Calculated properties

With MS2, we obtain for PtSi4C4Sn in P3m1, #156 (biaxial ε_∥ = +0.5%, (11-20) plane) a density of states within about 0.2 eV of the Fermi energy of 0.153 states/eV per atom. Calculations on In2Ga3N4Sb in R3m, #160 with BEEF-vdW yield a density of states within about 0.2 eV of the Fermi energy of 0.128 states/eV per atom. With HSE, we obtain for HfCo3Al2 in P4/mmm, #123 a density of states within about 0.2 eV of the Fermi energy of 0.295 states/eV per atom. Calculations on Zr3CuZn2 in P4/mmm, #123 (in the Ti3CuZn2 lattice) with WC yield a density of states within about 0.2 eV of the Fermi energy of 0.743 states/eV per atom. Calculations on LaYOs2Ge2Si4 in Amm2 with r²SCAN yield a density of states within about 0.2 eV of the Fermi energy of 0.362 states/eV per atom. Calculations on CaMg6In2 in P4/mmm, #123 with r²SCAN yield a density of states within about 0.2 eV of the Fermi energy of 0.385 states/eV per atom. With HISS, we obtain for Nb4Rh in I4/m, #87 a density of states within about 0.2 eV of the Fermi energy of 0.466 states/eV per atom. Calculations on LuAgZn2 in R-3m (on the lattice of LaAgZn2) with r²SCAN yield a density of states within about 0.2 eV of the Fermi energy of 0.702 states/eV per atom, an avg. Fermi velocity v_F of 5.848 10⁵ m/s, a directionally averaged bare plasma frequency of 5.941 eV, a free-carrier plasma energy in the ab plane of 6.396 eV, a ħω_p,c of 4.906 eV and a mean ρ_0 × λ over crystal directions of 10.01 10⁻¹⁶ Ω m².